Simulation summary

crystal	symmetry	system	theory	remark	result
CoAl₃	P4/mmm	-	r²SCAN+rVV10	-	DOS within ~0.2 eV of EF 0.394 states/eV per atom; average vF 6.273 10⁵ m/s
FeOCl (iron(III) oxychloride)	-	two-dimensional structure	DFT (PBE)	not the ground state	DOS within ~0.2 eV of EF 0.589 states/eV per atom; spin polarization around the Fermi energy -5.66 %; largest on-site spin moment 3.921 Bohr magnetons